formula  symmetry  functional  median energy of optical transitions [eV]  ΔE relative to the Pm configuration [meV atom⁻¹]  harmonic mean of the directional hole effective masses [m_0]
Hg$_4$Se$_3$S  Cc, no. 9  rev-vdW-DF2  3.175  -4.130  0.911